- Y₆CN₂ in C2/m, no. 12: r2SCAN+rVV10 mean Bader basin volume (Y) 23.2 Å³, mean Bader basin volume (C) 20.5 Å³, mean Bader basin volume (N) 16.8 Å³
- CeB₂C₂ in P4/mbm, no. 127: DFT (r2SCAN) mean Bader basin volume (Ce) 18.6 Å³, mean Bader basin volume (B) 3.7 Å³, mean Bader basin volume (C) 14.7 Å³
- Y₃Co₂Si₄ in C2/m, no. 12: DFT (r2SCAN) mean Bader basin volume (Y) 15.2 Å³, mean Bader basin volume (Co) 15.2 Å³, mean Bader basin volume (Si) 20.8 Å³
- La₅SiBi₂ in Pnma, no. 62: r2SCAN+rVV10 mean Bader basin volume (La) 27.8 Å³, mean Bader basin volume (Si) 34.8 Å³, mean Bader basin volume (Bi) 43.5 Å³
- TlTbP2Se6 in P21: r2SCAN+rVV10 mean Bader basin volume (Tl) 29.6 Å³, mean Bader basin volume (Tb) 17.2 Å³, mean Bader basin volume (P) 14.7 Å³, mean Bader basin volume (Se) 30.5 Å³
- C18H10Cl2 in P-1: r2SCAN+rVV10 mean Bader basin volume (C) 10.2 Å³, mean Bader basin volume (H) 6.5 Å³, mean Bader basin volume (Cl) 28.1 Å³
- TmFe₆Ga₆ in Immm, no. 71: DFT (r2SCAN) mean Bader basin volume (Tm) 14.5 Å³, mean Bader basin volume (Fe) 12.7 Å³, mean Bader basin volume (Ga) 15.4 Å³
- Ti₂CoAg in P4/mmm, no. 123: DFT (r2SCAN) mean Bader basin volume (Ti) 11.2 Å³, mean Bader basin volume (Co) 17.2 Å³, mean Bader basin volume (Ag) 21.3 Å³
- KZn(CO₃)F in P-6c2, no. 188: DFT (r2SCAN) mean Bader basin volume (K) 18.2 Å³, mean Bader basin volume (Zn) 9.7 Å³, mean Bader basin volume (C) 3.5 Å³, mean Bader basin volume (O) 14.4 Å³, mean Bader basin volume (F) 15.4 Å³
- lanthanum tungsten nitride in R3m, no. 160: DFT (r2SCAN) mean Bader basin volume (La) 18.2 Å³, mean Bader basin volume (W) 9.5 Å³, mean Bader basin volume (N) 12.5 Å³
- Sc₃ZrSi₈ in Pmm2, no. 25: DFT (r2SCAN) mean Bader basin volume (Sc) 10.6 Å³, mean Bader basin volume (Zr) 13.8 Å³, mean Bader basin volume (Si) 19.5 Å³
- C22H8F8I4 in P-1: r2SCAN+rVV10 mean Bader basin volume (C) 10.1 Å³, mean Bader basin volume (H) 6.6 Å³, mean Bader basin volume (I) 43.9 Å³, mean Bader basin volume (F) 15.4 Å³
- AuGaTe₂ in Ibam, no. 72: r2SCAN+rVV10 mean Bader basin volume (Au) 28.2 Å³, mean Bader basin volume (Ga) 17.0 Å³, mean Bader basin volume (Te) 34.7 Å³
- Cu7GaSi2 in I4/mmm: DFT (r2SCAN) mean Bader basin volume (Cu) 12.8 Å³, mean Bader basin volume (Ga) 13.6 Å³, mean Bader basin volume (Si) 13.8 Å³
- ScHfRhCu in F-43m, no. 216: DFT (r2SCAN) mean Bader basin volume (Sc) 10.4 Å³, mean Bader basin volume (Hf) 14.6 Å³, mean Bader basin volume (Rh) 24.7 Å³, mean Bader basin volume (Cu) 17.9 Å³
- Ir₂HfIn in I4/mmm, no. 139: DFT (r2SCAN) mean Bader basin volume (Ir) 20.6 Å³, mean Bader basin volume (Hf) 12.0 Å³, mean Bader basin volume (In) 14.2 Å³
- Sr₂MnTiO₆ in P4/mmm, no. 123: r2SCAN+U mean Bader basin volume (Sr) 15.0 Å³, mean Bader basin volume (Mn) 6.6 Å³, mean Bader basin volume (Ti) 6.5 Å³, mean Bader basin volume (O) 11.9 Å³
- Hf₂Pd₂In in P4/mbm, no. 127: DFT (r2SCAN) mean Bader basin volume (Hf) 14.3 Å³, mean Bader basin volume (Pd) 21.7 Å³, mean Bader basin volume (In) 22.6 Å³
- Ba₂GdPaO₆ in Fm-3m, no. 225: DFT (r2SCAN) mean Bader basin volume (Ba) 25.5 Å³, mean Bader basin volume (Gd) 13.9 Å³, mean Bader basin volume (Pa) 15.1 Å³, mean Bader basin volume (O) 15.7 Å³
- CaLaGe2 in Amm2: DFT (r2SCAN) mean Bader basin volume (Ca) 15.2 Å³, mean Bader basin volume (La) 25.7 Å³, mean Bader basin volume (Ge) 31.2 Å³
- CaAg2Al2 in I4/mmm: DFT (r2SCAN) mean Bader basin volume (Ca) 14.9 Å³, mean Bader basin volume (Ag) 31.0 Å³, mean Bader basin volume (Al) 13.5 Å³
- Li8Sb2Se in Immm: DFT (r2SCAN) mean Bader basin volume (Li) 4.0 Å³, mean Bader basin volume (Sb) 60.1 Å³, mean Bader basin volume (Se) 48.2 Å³
- Mn4Zn5 in I4/mmm: DFT (r2SCAN) mean Bader basin volume (Mn) 13.5 Å³, mean Bader basin volume (Zn) 14.5 Å³
- HfTa₄Ir₅ in P4/mmm, no. 123: DFT (r2SCAN) mean Bader basin volume (Hf) 12.2 Å³, mean Bader basin volume (Ta) 12.8 Å³, mean Bader basin volume (Ir) 19.4 Å³
- C₁₂H₁₃Cl₃O in P2₁, no. 4: r2SCAN+rVV10 mean Bader basin volume (C) 9.5 Å³, mean Bader basin volume (H) 6.4 Å³, mean Bader basin volume (O) 16.7 Å³, mean Bader basin volume (Cl) 29.0 Å³
- Rb₂Cu₂ZrSe₄ in C2/m, no. 12: r2SCAN+rVV10 mean Bader basin volume (Rb) 26.3 Å³, mean Bader basin volume (Cu) 13.8 Å³, mean Bader basin volume (Zr) 13.7 Å³, mean Bader basin volume (Se) 30.9 Å³
- In6Ga in C2/m: DFT (r2SCAN) mean Bader basin volume (In) 26.2 Å³, mean Bader basin volume (Ga) 22.4 Å³
- Ti₂GaC in R3m, no. 160: DFT (r2SCAN) mean Bader basin volume (Ti) 9.9 Å³, mean Bader basin volume (Ga) 21.8 Å³, mean Bader basin volume (C) 12.9 Å³
- TiTa in P4/nmm, no. 129: DFT (r2SCAN) mean Bader basin volume (Ti) 13.8 Å³, mean Bader basin volume (Ta) 21.9 Å³
- C₂₂H₃₀O₆S₂ in P-1, no. 2: r2SCAN+rVV10 mean Bader basin volume (C) 9.2 Å³, mean Bader basin volume (H) 6.6 Å³, mean Bader basin volume (O) 16.4 Å³, mean Bader basin volume (S) 6.7 Å³
- Te₂Se in P6₃/mmc, no. 194: r2SCAN+rVV10 mean Bader basin volume (Te) 28.5 Å³, mean Bader basin volume (Se) 28.3 Å³
- Y₂ScRhAl₃Si₂ in Amm2, no. 38: DFT (r2SCAN) mean Bader basin volume (Y) 15.2 Å³, mean Bader basin volume (Sc) 11.7 Å³, mean Bader basin volume (Rh) 32.6 Å³, mean Bader basin volume (Al) 10.8 Å³, mean Bader basin volume (Si) 29.7 Å³